DFT results

Formula	Symmetry	Case	Method	Remark	Result
FeRh2Al3	P4/mmm	-	DFT-LDA	-	DOS within ~0.4 eV of E_F 0.557 states/eV per atom
ordered InP0.25Sb0.75	R3m	(11-20) face, d_slab = 11.2 Å	r²SCAN+D3(BJ)	-	ionization potential (IP) 4.87 eV
PH4Br	P4/nmm	neutral native H interstitial, 48-site supercell	LDA+SOC	doubtful: differences from other cells or methods may come from unequal k-meshes, smearings or other settings	largest atomic spin magnetic moment 0.255 μ_B
FeSeO4	Pmn2_1	-	TASK	not the ground state	largest atomic spin magnetic moment 3.767 μ_B
NiB4O7	Cmcm	Ge substituting for B (site 2 of 2), 12.5% Ge	r²SCAN+rVV10	-	calculated maximum bandgap in the neighbourhood of the Fermi energy 1.453 eV; calculated HOMO-LUMO gap 0.000 eV
Ga2Se2Te	I41md	Pd substituting for Ga, 1 in 12	PET-OMat-S (machine-learned potential)	-	substitution energy E_sub 1.98 eV
HfTaSe2Te2	P-1	-	vdW-DF-cx	-	DOS within ~0.4 eV of E_F 0.480 states/eV per atom
TiRuSi	Pnma	-	GGA-PBEsol	doubtful: the average over energy may be far from the value at the Fermi level itself, and can even change the other way	DOS within ~0.4 eV of E_F 0.597 states/eV per atom